First-principles data

clean Pt(111), inhibitor layer of pyridine (bound by pyridine → C5H4N* + ½ H2), 1.67 nm² cell by r2SCAN+rVV10 (remark: this method missed its lab check on layers' densities and losses) -> saturated surface coverage, with filling stopped when sites run out or the energy gain per further molecule is more than 1.1 eV below that of the first 4.2 molecules per nm²